At the DFT (r2SCAN) level, trigonal Rb₂TcF₆ (P3̄m1) shows a maximum magnetic moment on an individual atom of 1.73 μ_B, a spontaneous magnetization of 0.00 T and an energy gain of the FM state over the most stable alternative spin configuration of -1 meV per magnetic atom.

According to DFT (PBEsol), La3Y3FePb2 (P-62m) has a density ρ of 7.28 g/cm^3 and a Fermi-level density of states of 0.83 per eV per atom.

At the DFT (r2SCAN) level, hexagonal HfNiSi (P6̄2m) shows a volume of 14.5 Å³ per atom.

At the DFT (r2SCAN) level, hexagonal VBeGe (P6₃/mmc) shows a density ρ of 5.95 g/cm^3, a ΔE vs. competing phases of 118 meV/atom, a cohesive energy of the solid of 4.30 eV/atom and a Fermi-level density of states of 0.16 per eV per atom.

At the DFT (r2SCAN) level, B1 RbCl shows a magnetization M of 0.00 μ_B/atom.

According to hybrid DFT (HSE06), tetragonal Mg₂TiO₄ (I4/mmm) has a calculated band gap E_g of 2.93 eV.

According to r2SCAN+rVV10, tetragonal Pd₂CuZn (I4/mmm) has a K_0 of 178 GPa.

At the hybrid DFT (HSE06) level, orthorhombic Ti₂O₃(SO₄) (F222) shows a volume of 17.8 Å³ per atom.

At the DFT (r2SCAN) level, orthorhombic Li₄Mn₂P₃ (Imm2) (remark: the magnetic order is undecided) shows a magnetization M of 0.00 μ_B/atom.

At the r2SCAN+U level, monoclinic CuNi₄O₈ (C2/m) shows a formation energy of -0.81 eV/atom.

According to HSE06+D3, CsWOF5 (I4mm) has a calculated band gap E_g of 6.04 eV.

According to DFT (PBE), orthorhombic Y₃Mg₂Al₉ (Immm) has a magnetization M of 0.00 μ_B/atom.